First-principles data

DFT-r2SCAN predicts that MoWO4Cl4 (space group Pm, monoclinic) (remark: doubtful: it includes the strain energy of another functional's geometry) has an excess enthalpy over a mechanical mixture of Pmc21 WO2Cl2 and Pmc21 MoO2Cl2 of 3.011 meV/atom.